{"compound": "cubic zinc sulfide", "system": "-2% (110) biaxial strain", "method": "r²SCAN", "density ρ [g/cc]": 4.244, "average nearest-neighbour interatomic distance [Å]": 2.308, "distance from sulfur to the closest atom in its first coordination shell [Å]": 2.308, "longest S–X distance (X = first-shell neighbor) [Å]": 2.321, "εzz (z normal to the (110) plane) [%]": 1.576, "observed": "unstrained ZnS (α, cubic, F-43m): density = 4.09 g/cm³ (293 K)"}
{"compound": "K2SF6", "space_group": "Fm-3m", "method": "HSE", "density ρ [g/cc]": 2.583, "average nearest-neighbour interatomic distance [Å]": 2.088, "a-axis length [Å]": 8.324, "mean radius of the first coordination shell around the fluorine site [Å]": 1.841}